First-principles data

## Ni2As [P4/nmm]
r2SCAN results
formation energy from the elements: -0.21 eV/atom

## CdNb₂O₉Ra₃ [#164]
r2SCAN results
formation energy from the elements: -2.90 eV/atom

## Br₂H₂O₂SrYb [#156]
r2SCAN results
formation energy from the elements: -2.14 eV/atom

## N₆Sr₅V₂ [#15]
r2SCAN results
formation energy from the elements: -1.18 eV/atom

## CsSe₂U [#166]
r²SCAN+rVV10 results
formation energy from the elements: -1.62 eV/atom

## Hf₂P₄ScZr [#10]
r2SCAN results
formation energy from the elements: -1.51 eV/atom

## NbNiRuZn [#119]
r2SCAN results
formation energy from the elements: -0.27 eV/atom

## Fr4Ag3Cl10 [I4/mmm]
r²SCAN+rVV10 results
formation energy from the elements: -1.48 eV/atom